Computed values

Ga2Al4P3As3 in P-4m2 by GGA-PBEsol (remark: doubtful) -> static dielectric constant ε0 11.9
As3AlN4 in R3m by MACE-MPA-0 (machine-learned potential) (remark: without LO-TO splitting) -> highest-frequency Γ mode without LO–TO splitting 723 cm-1
PbO2 in C2/m by SevenNet-0 (machine-learned potential) -> lowest zone-centre optic mode frequency (negative when imaginary) 66.26 cm-1
Hf2Pt2Se7Te in P3m1, at 2 gigapascals by HSE -> theoretical band gap 0.00 eV
ordered AlAs0.25Sb0.75 in Pmm2 by DFT-LDA -> transverse sound velocity vt of the polycrystalline aggregate 2.846 km/s, Debye temperature from elastic wave velocities 314.8 K
Ni2AgSn2 in P3m1 by r²SCAN -> average DOS within approximately ±0.2 eV of the Fermi level 0.335 states/eV per atom, unscreened plasma energy averaged over polarisation directions 4.936 eV, Drude plasma frequency for light polarized in the basal plane 5.427 eV, intraband plasma frequency ωp (E ∥ c) 3.765 eV, (ρλ)_avg over directions 14.59 10⁻¹⁶ Ω m², in-plane ρλ product 12.57 10⁻¹⁶ Ω m²
ordered Rb0.5K0.5Br in Fm-3m by GGA-PBEsol -> lowest zone-centre optic mode frequency (negative when imaginary) 79.84 cm-1
CrNiO3 in R-3 by HSE (remark: doubtful) -> theoretical direct band gap 2.135 eV